Simulation summary

When Ta on Al's site in luzonite Ga3AlAs4 [P-43m] (an ordered alloy) is calculated with HSE06, the closest tantalum–arsenic distance, charge state +2 is 2.49 angstrom, the Δr(Ta) from the lattice site, q = +2 is 0.02 angstrom, the closest tantalum–arsenic distance, charge state +1 is 2.50 angstrom, the Δr(Ta) from the lattice site, q = +1 is 0.02 angstrom, the closest tantalum–arsenic distance, charge state 0 is 2.52 angstrom and the Δr(Ta) from the lattice site, q = 0 is 0.01 angstrom.